Simulation summary

HfZrTi2Ge4Si4 (C2) / PBEsol / D_calc 6.745 g/cm³ / average nearest-neighbor distance 2.625 angstrom / a 8.840 angstrom / lattice parameter b 8.557 angstrom / unit-cell edge length c 5.001 angstrom / lattice parameter β (conventional cell) 90.06 degrees
Cd4S3O (P-43m) / PBEsol / D_calc 5.258 g/cm³ / average nearest-neighbor distance 2.334 angstrom / a 5.619 angstrom / average bond length from O to its 4 closest atoms 2.230 angstrom / average bond length from S to its 4 closest atoms 2.508 angstrom
Si3Ge5 (P-43m) / PBEsol / D_calc 4.257 g/cm³ / average nearest-neighbor distance 2.415 angstrom / a 5.588 angstrom / average bond length from Si to its 4 closest atoms 2.411 angstrom / average bond length from Ge to its 4 closest atoms 2.425 angstrom
Hf12CoAgBi4 (P-62m) / PBE / D_calc 13.13 g/cm³ / average nearest-neighbor distance 2.827 angstrom / a 7.846 angstrom / unit-cell edge length c 7.459 angstrom / average bond length from Co to its 6 closest atoms 2.519 angstrom / average bond length from Ag to its 6 closest atoms 2.791 angstrom